Simulation summary

crystal  space group  system  method  calculated band gap [eV]
GaAl2As2Sb  I-4m2, No. 119  +1.5% uniaxial deformation along [100]  DD-r2SCANH  1.57
ZnYGaSe2STe  P1, No. 1  -  TASK  2.42
ordered Rb0.5K0.5SbS2  C2, No. 5  (001) in-plane biaxial strain of +0.8%  DD-RSH-CAM  3.10
Pb4Se2STe  Pm  -  DFT-HSE06  1.29
BaSr2CaTe4  P2/m  +1% biaxial strain in the (100) plane, other dimensions held  DFT-r2SCAN  2.07
Hg4SnS4Te  R3m, No. 160  -  revTPSS  0.00
indium antimony telluride  Immm, No. 71  at 2 GPa  rev-vdW-DF2  0.00
thortveitite-type scandium digermanate  C2/m, No. 12  -  DFT-r2SCAN  5.07